DFT results

Compound, Case, Theory, Remark, C_Q(¹⁷O) [MHz]
amorphous InGaZnO4 (cooled at 3 K/ps), "O atom (bonded to 1 In and 2 Zn; to 2 In and 2 Zn without the defect; 2.57 Å from the defect) at an O vacancy (charge +2; the missing O was bonded to 2 In and 1 Ga; nearest metals In at 2.5 Å, In at 2.6 Å, Ga at 2.6 Å, Ga at 3.2 Å and Zn at 3.2 Å)", HSE06 on r2SCAN geometries, such values missed their lab check; a learned potential made the glass, 4.30